According to r2SCAN molecular dynamics, one impact of a neutral 25 eV O atom on bare Ru(0001) (incident along the normal, aimed at a point 0.1 Å from the highest Ru atom, on a line that passes 0.10 Å from Ru at the top and 1.48 Å from Ru 2.0 Å below the top, slab at 0 K, depths below the host's highest atom, negative above it) (remark: the pseudopotentials make the closest collision's repulsion too high; one trajectory, not a mean) has a depth z of the projectile 0.5 fs into the simulation of -3.06 Å, a depth z of the projectile 4.1 fs into the simulation of -2.43 Å, a depth z of the projectile 7.6 fs into the simulation of -1.80 Å, a depth z of the projectile 11.9 fs into the simulation of -1.11 Å, a depth z of the projectile 12.5 fs into the simulation of -1.08 Å and a depth z of the projectile 17.8 fs into the simulation of -1.64 Å.
At the PBEsol ΔSCF on r2SCAN+rVV10 geometries level, a Ga atom (in C2H6Ga; bonded to 2 C, and to 2 O of the surface) of the adsorbed product of the step O-H* + GaMe3 → O-GaMe2* + CH4 on hydroxylated anatase TiO2(001) surface (4.7 terminal OH/nm²) (adsorbed at an areal density of 0.78/nm²) (remark: its lab check passed, but had no case like this; the real surface's full reconstruction is left out; its calibration, in a metal, may not carry over; the product may have lower forms) shows a Ga 2p3/2 BE (vs. E_vac of the adsorbate-free surface, one-point calibration to experiment) of 1122.11 eV.
According to r2SCAN+rVV10//rev-vdW-DF2, the reaction H2* → 2 H* on Ni/Si-terminated NiSi(111) precovered with 1.9 (EtCp) per nm² (lateral cell area: 1.54 nm²) (remark: the same calculation in rev-vdW-DF2 missed its lab check on clean surfaces' barriers) has an energy barrier for the surface reaction from the adsorbed initial state of 0.20 eV and an E_a,rev (from separately adsorbed products) of 1.58 eV.
According to RPBE//r2SCAN+rVV10, the reaction GeH3CH3(g) → GeH2CH3* + H* (dissociative adsorption; GeH2CH3 goes to the Si rest atom and H to the Si adatom) at an adatom and the nearest rest atom (bare Si and bare Si) on clean silicon (111) surface with a 2×2 array of adatoms (lateral cell area of 1.54 nm²) (remark: not checked against measurements) has an adsorption energy before reaction (negative if bound) of 0.13 eV and an energy of the product relative to the separated reactants of -1.41 eV.
At the r²SCAN level, one P atom captured by the Rh monovacancy in RhSi (space group Pnma) (remark: not checked against measurements; the lowest interstitial has a host atom off its site, which may take a high barrier to reach; in the undisturbed crystal it would dissolve less, bind to vacancies more strongly and perhaps move faster) shows a common logarithm of the vacancy content per matrix atom that puts half of the P in P–vacancy complexes at 100 °C of -31.8, a common logarithm of the vacancy content per matrix atom that puts half of the P in P–vacancy complexes at 400 °C of -17.7 and a common logarithm of the vacancy content per matrix atom that puts half of the P in P–vacancy complexes at 800 °C of -11.1.
At the RPBE level, Ni-for-Cu substitution at the (112)[1-10] symmetric tilt grain boundary in the θ phase CuAl2 (1 solute atom per 0.83 nm²) (remark: not checked against measurements) shows a minimum segregation energy over all sites, relative to a substitutional site in bulk CuAl2 (negative if bound) of -0.27 eV.
According to r2SCAN + Landauer transport, Mg at the Σ5 (310)[001] symmetric tilt grain boundary in fcc Ir (substituting for Ir, 4.28 solute atoms per nm²) (remark: this method missed its lab check on pure metals' clean boundaries; the solute changed the boundary's structure; may not be converged) has an excess specific resistance relative to the clean boundary of -0.051 fΩ m², a resistance-area product of 0.738 fΩ m², a ⟨R⟩, average electron reflection probability of 60.1 % and an area-normalised Landauer conductance, G/A of 0.8147 ×10¹⁵ S/m².
At the GGA-PBEsol level, the band of the symmetric Si-O stretch of O bonded to C and Si (mixed with the symmetric Si-O stretch of O bonded to two Si; motion of the slab's own bonds; one mode per cell) at the reacting site after the step O-H* + Si(nPr)(OMe)3 → O-Si(OMe)3* + C3H8 on OH-terminated amorphous SiO2 (4.1 OH nm⁻²) (A_cell = 1.5 nm²) (remark: not checked against measurements; one small patch, and a learned potential made the glass; the product may have lower forms; less sure, as it couples to atoms that were held) shows an IR intensity per cell with the field normal to the surface of 3.1 km/mol.
According to r²SCAN, a Ga atom (with a share of the trapped electrons; neighbours O at 1.89, 1.90 and 1.92 Å; nearest metal In at 2.66 Å; 1.52 Å from the defect) at an O vacancy (charge 0; the missing O was bonded to 1 In and 2 Ga; nearest metals Ga at 1.5 Å, In at 1.8 Å, Ga at 2.3 Å, Ga at 3.2 Å and Ga at 3.4 Å) in amorphous In-Ga mixed oxide with a molar In-to-Ga ratio of 1:5 (remark: such values missed their lab check; a learned potential made the glass) has a ⁷¹Ga quadrupole coupling C_Q (eQV_zz/h) of 21.9 MHz and a quadrupolar asymmetry parameter η_Q of 0.71.
At the r2SCAN with half a core hole level, an O atom (neighbours Ga at 1.82 Å (which has 4 O), Ga at 1.95 Å (5 O), Zn at 1.98 Å (4 O)) in amorphous Ga-Zn mixed oxide with a molar Ga-to-Zn ratio of 2:1 (pristine, quenched model 4, 1 eV broadening, energies calibrated against the measured ZnO peak) (remark: such values missed their lab check; a learned potential made the glass) shows a rising-edge energy at 0.25 Mb in the O K-edge absorption spectrum of 532.18 eV, a spectral centroid E_c of the oxygen K-edge absorption in the range 528 to 548 eV of 539.23 eV, an O K-edge XAS peak position (1st of 3 peaks) of 535.1 eV, an O K-edge absorption peak energy (2nd of 3 peaks) of 541.5 eV and an O K-edge absorption peak energy (3rd of 3 peaks) of 544.3 eV.
At the r²SCAN level, polar orthorhombic (Pca21) Hf0.75Zr0.25O2 with Ge on 6.25% of the cation sites (zero pressure, one Hf23Zr7Ge2O64 SQS) (remark: not checked against measurements) shows a mean optical dielectric constant of 4.73.
According to RPBE//r2SCAN+rVV10, the ligand transfer Cl* + SiI(CH3)3 → I* + SiCl(CH3)3, which hands I to a top Hf atom (originally bonded to 4 O and 3 Cl) on chlorinated (-111) facet of m-HfO2 carrying 9.2 Cl per square nanometre (A = 1.31 nm² per surface cell) (remark: r2SCAN+rVV10 missed its lab check on barriers; a far lower form of the product probably exists; a lower path may exist; includes the strain of a crowded layer) has a reverse activation energy from an intermediate of 0.50 eV.
According to r²SCAN, S diffusion along the Σ9 (221)[1-10] STGB in fcc Rh (remark: this method missed its lab check; may depend on the cell's width) has a migration activation energy E_m of interstitial(cy) S parallel to [11-4] of 3.11 eV.
At the GGA-PBEsol level, C (Si site) at the Si-term. NiSi2(111)/Si-term. 3C-SiC(111) coincidence interface (one impurity atom per 1.13 nm², near-coincidence match of 9:13 surface cells, in-plane rotation 13.9°, misfit accommodated by straining SiC 2.9% and 2.9%) (remark: the same calculation in r2SCAN missed its lab check; an idealized interface, with no sites tried inside the SiC; the conductor would break within itself first) shows a solute-induced change in the work of separation per solute atom in the Rice-Wang model, solute on the NiSi2 side after fracture (negative = embrittling) of 1.33 eV.
According to transition-state theory with Eckart tunneling on r2SCAN-D4//ωB97X-D3(BJ), B(CH3)3 + PH3 → CH3B(CH3)PH2 + CH4 (gas-phase protonolysis) (remark: the same calculation in ωB97M-V missed its lab check on rates) has a log₁₀ of the rate coefficient in cm³ molecule⁻¹ s⁻¹ at 100 °C in the high-pressure limit of -28.0, a log₁₀ of the rate coefficient in cm³ molecule⁻¹ s⁻¹ at 200 °C in the high-pressure limit of -25.0, a log₁₀ of the rate coefficient in cm³ molecule⁻¹ s⁻¹ at 300 °C in the high-pressure limit of -23.0 and a log₁₀ of the rate coefficient in cm³ molecule⁻¹ s⁻¹ at 400 °C in the high-pressure limit of -21.6.
At the DD-PBE0 on HSE06 geometries level, Ca on Ga's site next to interstitial Ga in beta-Ga2O3 (space group C2/m) (charge +1, spin 1/2, on the Ga site with 6 O at a mean 2.00 Å, about C1 symmetry, nucleus: Ca with 6 O at 2.16 to 2.30 Å, part of the defect, 5.9 Å from the atom with the most spin) (remark: this charge is never the stable one; the isotropic part lacks core polarization) shows an A_iso(⁴³Ca) of -0.03 MHz and an anisotropic ⁴³Ca hyperfine constant b (A∥ = a + 2b) of -0.04 MHz.